Calculated properties

## HfZrMo2Si2 in Cm, on the lattice of HfZrTa2Si2
r²SCAN results
density of states within about 0.2 eV of the Fermi energy: 0.588 states/eV per atom
ħω_p (directional average): 2.262 eV
bulk resistivity × MFP, directional mean: 29.20 10⁻¹⁶ Ω m²